At the DFT (r2SCAN) level, Ca₃Ag₆SnSi₅ in Fmm2 shows a mean distance from Sn to its 5 nearest neighbours of 2.723 Å.